Calculated properties

We ran rev-vdW-DF2 on the reaction Mo((CH3)3CN)2(N(CH3)2)* → Mo((CH3)3CN)2* + N(CH3)2* on Mo(110) and found that its d(Mo–N) at the transition state for the bond being cleaved is 2.65 angstrom, its TS imaginary mode frequency with a frozen slab (absolute value) is 228 1/cm, its net Bader charge of the adsorbate at the transition state is -1.61 e and its ZPE(TS) − ZPE(reactant state) is -0.03 eV.

When a-ZrO2 (108-atom supercells, 5 samples) is calculated with r²SCAN+rVV10 (remark: a learned potential made the glass), the density is 5.53 g/cm³.

We ran r²SCAN on Y-substituted wurtzite GaN (25% cation-site substitution) (relaxed lattice parameters and positions (zero stress), one Ga36Y12N48 SQS, no configurational averaging) (remark: not checked against measurements) and found that its basal-plane static dielectric constant at fixed strain is 11.21 and its c-axis static dielectric constant, strain-clamped is 13.86.

We ran ωB97M-V//ωB97X-D3(BJ) on dissociative attachment of a free electron to an isolated SeH molecule to form Se⁻ and H (remark: not checked against measurements) and found that its thermochemical reaction threshold ΔE(0 K) is 1.21 eV.